Crystal; Symmetry; Method; Result
MnK2O4; C2/m, monoclinic; r2SCAN+U+rVV10; computed E_g 0.52 eV
CoFeO(PO4); Pnma; r2SCAN+U; "largest altermagnetic splitting between spin-up and spin-down bands 0.14 eV; mean altermagnetic spin-splitting energy ⟨ΔE⟩ 0.016 eV; energy of the lowest non-altermagnetic order relative to the lowest altermagnetic order 9.1 meV per magnetic atom"